First-principles data

## an O vacancy with added NH near the interface of amorphous SiO2 on amorphous InGaZnO4 (model 2), 1.7 Å into the amorphous SiO2 from interface 1
HSE06 hybrid DFT results
remark: one site in one model; the passivant doesn't stay bonded at the defect
net spin polarization N↑ − N↓ in charge state +3: 1 μ_B
maximum Hirshfeld spin moment on a single atom (N), charge state +3: 0.57 μ_B

## an O vacancy near the interface of amorphous HfO2 on amorphous Al2O3, 1.9 Å into the amorphous Al2O3 from interface 2, at a site bonded to 3 Al + 1 Hf
HSE06 hybrid DFT results
remark: one site in one model
net spin polarization N↑ − N↓ in charge state 0: 0.00 μ_B
shortest distance between Al atoms on opposite sides of the vacancy, charge state 0: 2.49 Å

## substrate-free 1L 2H-WS2 containing an intralayer Ti interstitial
HSE06 hybrid DFT results
remark: the same atoms are lower as another defect; such sites, shapes and spins missed their lab check
net spin polarization N_↑ − N_↓ in the +1 charge state: 3 μ_B
nearest-neighbor distance of the Ti atom (to S) in the +1 charge state: 2.26 Å
Bader charge of the Ti atom in charge state +1: 1.54 e
net spin polarization N_↑ − N_↓ in the 0 charge state: 2 μ_B
nearest-neighbor distance of the Ti atom (to S) in the 0 charge state: 2.26 Å
Bader charge of the Ti atom in charge state 0: 1.54 e

## an O vacancy with added H near the interface of amorphous HfO2 on amorphous InGa3Zn2O8, 0.1 Å into the amorphous HfO2 from interface 2
HSE06 hybrid DFT results
remark: one site in one model
net spin polarization N↑ − N↓ in charge state +1: 0.00 μ_B
shortest interatomic distance from the H atom to a bonded neighbour, In, charge state +1: 1.986 Å
atomic charge of H in the intrinsic atomic orbital basis, charge state +1: -0.34 e

## Si vacancy with added H near the interface of SiO2 on the polar faces of 4H-SiC, depth 3.2 Å in the 4H-SiC, SiO2 on Si-face (0001), interface 1
HSE06 hybrid DFT results
remark: one site in one model
net spin polarization N↑ − N↓ in charge state -2: 1 μ_B
shortest interatomic distance from the H atom to a bonded neighbour, C, charge state -2: 1.101 Å
atomic charge of H in the intrinsic atomic orbital basis, charge state -2: 0.23 e
maximum Hirshfeld spin moment on a single atom (C), charge state -2: 0.53 μ_B

## an adatom of K on free-standing monolayer InSe
HSE06 hybrid DFT results
remark: such sites, shapes and spins missed their lab check
net spin polarization N_↑ − N_↓ in the +1 charge state: 0.0 μ_B
nearest-neighbor distance of the K atom (to Se) in the +1 charge state: 3.36 Å
vertical distance of K above the outermost atomic plane, charge +1: 2.41 Å
Bader charge of the K atom in charge state +1: 0.90 e
net spin polarization N_↑ − N_↓ in the -1 charge state: 0.0 μ_B
nearest-neighbor distance of the K atom (to Se) in the -1 charge state: 3.17 Å

## one B atom on free-standing monolayer h-BN with a divacancy, atom at the site where it lands
rev-vdW-DF2 on r2SCAN+rVV10 geometries results
total magnetization: 1 μ_B

## near-interface O vacancy with 2 N substituted for 2 O beside it, for amorphous Al2O3 on amorphous InGaZnO4, z = 6.4 Å into amorphous InGaZnO4, with z = 0 at interface 1
HSE06 hybrid DFT results
remark: one site in one model
net spin polarization N↑ − N↓ in charge state 0: 0.00 μ_B

## vanadium-for-zirconium substitution in an isolated 1T-phase ZrS2 monolayer
HSE06 hybrid DFT results
remark: such sites, shapes and spins missed their lab check
net spin polarization N_↑ − N_↓ in the +2 charge state: 1 μ_B
nearest-neighbor distance of the V atom (to S) in the +2 charge state: 2.17 Å
Bader charge of the V atom in charge state +2: 1.65 e
net spin polarization N_↑ − N_↓ in the +1 charge state: 2 μ_B
nearest-neighbor distance of the V atom (to S) in the +1 charge state: 2.31 Å
Bader charge of the V atom in charge state +1: 1.53 e

## antimony–nitrogen-vacancy complex, with antimony on the boron sublattice, in a free-standing hexagonal BN monolayer
HSE06 hybrid DFT results
remark: such sites, shapes and spins missed their lab check
net spin polarization N_↑ − N_↓ in the +1 charge state: 0.0 μ_B
nearest-neighbor distance of the Sb atom (to N) in the +1 charge state: 2.00 Å
Bader charge of the Sb atom in charge state +1: 1.33 e
net spin polarization N_↑ − N_↓ in the 0 charge state: 1 μ_B
nearest-neighbor distance of the Sb atom (to N) in the 0 charge state: 2.09 Å
Bader charge of the Sb atom in charge state 0: 1.07 e

## O vacancy near the interface of amorphous Al2O3 on the (001) surface of bixbyite In2O3, 0.0 Å into the bixbyite In2O3 from interface 1, at a site bonded to 1 Al + 2 In
HSE06 hybrid DFT results
remark: one site in one model
net spin polarization N↑ − N↓ in charge state +1: 1 μ_B
shortest Al-In distance across the vacancy in charge state +1: 2.94 Å
maximum Hirshfeld spin moment on a single atom (In), charge state +1: 0.29 μ_B

## titanium adatom on free-standing single-layer 1T-PtS2
HSE06 hybrid DFT results
remark: the same atoms are lower as another defect; such sites, shapes and spins missed their lab check
net spin polarization N_↑ − N_↓ in the 0 charge state: 0.0 μ_B
nearest-neighbor distance of the Ti atom (to S) in the 0 charge state: 2.15 Å
Bader charge of the Ti atom in charge state 0: 1.71 e
net spin polarization N_↑ − N_↓ in the -1 charge state: 1 μ_B
nearest-neighbor distance of the Ti atom (to S) in the -1 charge state: 2.20 Å
Bader charge of the Ti atom in charge state -1: 1.60 e

## interstitial H near the interface of amorphous ZrO2 on amorphous Al2O3, 3.3 Å into the amorphous ZrO2 from interface 1, bonded to 1 O at charge +1, bonded to 2 Zr at charge -1
HSE06 hybrid DFT results
remark: one site in one model
net spin polarization N↑ − N↓ in charge state -1: 0.00 μ_B
shortest interatomic distance from the H atom to a bonded neighbour, Zr, charge state -1: 2.147 Å
atomic charge of H in the intrinsic atomic orbital basis, charge state -1: -0.32 e

## a Ga dangling bond (backed by two As and one O) with Mg in place of the Ga near the interface of Al2O3 on Ga-terminated GaAs(001), 0.7 Å into the GaAs from interface 1, the upper cation-terminated (001) face of GaAs against Al2O3
HSE06 hybrid DFT results
remark: one site in one model; the defect moves or rebonds away from this site
net spin polarization N↑ − N↓ in charge state +1: 1 μ_B
shortest interatomic distance from the Mg atom to a bonded neighbour, O, charge state +1: 1.944 Å
atomic charge of Mg in the intrinsic atomic orbital basis, charge state +1: 1.60 e
maximum Hirshfeld spin moment on a single atom (As), charge state +1: 0.58 μ_B

## Bi_Sn point defect in suspended monolayer 1T-SnS2
HSE06 hybrid DFT results
remark: such sites, shapes and spins missed their lab check
net spin polarization N_↑ − N_↓ in the +2 charge state: 1 μ_B
nearest-neighbor distance of the Bi atom (to S) in the +2 charge state: 2.64 Å
Bader charge of the Bi atom in charge state +2: 1.40 e
net spin polarization N_↑ − N_↓ in the +1 charge state: 0.0 μ_B
nearest-neighbor distance of the Bi atom (to S) in the +1 charge state: 2.60 Å
Bader charge of the Bi atom in charge state +1: 1.56 e

## In on Ga's site in free-standing monolayer GaS
HSE06 hybrid DFT results
remark: such sites, shapes and spins missed their lab check
net spin polarization N_↑ − N_↓ in the +2 charge state: 0.0 μ_B
nearest-neighbor distance of the In atom (to S) in the +2 charge state: 2.37 Å
Bader charge of the In atom in charge state +2: 1.30 e
net spin polarization N_↑ − N_↓ in the +1 charge state: 1 μ_B
nearest-neighbor distance of the In atom (to S) in the +1 charge state: 2.45 Å
Bader charge of the In atom in charge state +1: 1.00 e

## Br_Se in free-standing monolayer GaSe
HSE06 hybrid DFT results
remark: such sites, shapes and spins missed their lab check
net spin polarization N_↑ − N_↓ in the -1 charge state: 0.0 μ_B
nearest-neighbor distance of the Br atom (to Ga) in the -1 charge state: 2.42 Å
Bader charge of the Br atom in charge state -1: -0.58 e

## vanadium–vacancy pair, with V substituting for W and the vacancy on the Se sublattice, in free-standing single-layer 2H-WSe2
HSE06 hybrid DFT results
remark: such sites, shapes and spins missed their lab check
net spin polarization N_↑ − N_↓ in the +1 charge state: 2 μ_B
nearest-neighbor distance of the V atom (to Se) in the +1 charge state: 2.44 Å
Bader charge of the V atom in charge state +1: 1.25 e
net spin polarization N_↑ − N_↓ in the 0 charge state: 1 μ_B
nearest-neighbor distance of the V atom (to Se) in the 0 charge state: 2.44 Å
Bader charge of the V atom in charge state 0: 1.25 e

## Te on P's site in free-standing monolayer phosphorene
HSE06 hybrid DFT results
remark: such sites, shapes and spins missed their lab check
net spin polarization N_↑ − N_↓ in the +1 charge state: 0.0 μ_B
nearest-neighbor distance of the Te atom (to P) in the +1 charge state: 2.50 Å
Bader charge of the Te atom in charge state +1: 0.39 e
net spin polarization N_↑ − N_↓ in the 0 charge state: 1 μ_B
nearest-neighbor distance of the Te atom (to P) in the 0 charge state: 2.49 Å
Bader charge of the Te atom in charge state 0: 0.22 e

## single NO molecule on a pristine freestanding hexagonal SiO2 bilayer, at the top of the permeation barrier
RPBE-D3(0) on r2SCAN+rVV10 geometries results
total magnetization: 1 μ_B

## an adatom of In on free-standing monolayer 2H-MoSe2
HSE06 hybrid DFT results
remark: may be a broken-symmetry spin state; such sites, shapes and spins missed their lab check
net spin polarization N_↑ − N_↓ in the -1 charge state: 0.0 μ_B

## an O vacancy with added H near the interface of amorphous HfO2 on amorphous InGaZnO4, 1.1 Å into the amorphous HfO2 from interface 1
HSE06 hybrid DFT results
remark: one site in one model; the passivant doesn't stay bonded at the defect
net spin polarization N↑ − N↓ in charge state +3: 0.00 μ_B
shortest interatomic distance from the H atom to a bonded neighbour, O, charge state +3: 0.999 Å
atomic charge of H in the intrinsic atomic orbital basis, charge state +3: 0.37 e

## Sn on S's site in free-standing monolayer 1T-HfS2
HSE06 hybrid DFT results
remark: such sites, shapes and spins missed their lab check
net spin polarization N_↑ − N_↓ in the -1 charge state: 1 μ_B
nearest-neighbor distance of the Sn atom (to Hf) in the -1 charge state: 2.87 Å
Bader charge of the Sn atom in charge state -1: -0.61 e
net spin polarization N_↑ − N_↓ in the -2 charge state: 0.0 μ_B
nearest-neighbor distance of the Sn atom (to Hf) in the -2 charge state: 2.82 Å
Bader charge of the Sn atom in charge state -2: -0.92 e

## oxygen vacancy near the a-Al2O3/a-SiO2 interface, a-SiO2 side, 3.1 Å from interface 1, site with 2 Si nearest neighbors
HSE06 hybrid DFT results
remark: one site in one model
net spin polarization N↑ − N↓ in charge state 0: 0.00 μ_B
shortest distance between Si atoms on opposite sides of the vacancy, charge state 0: 2.37 Å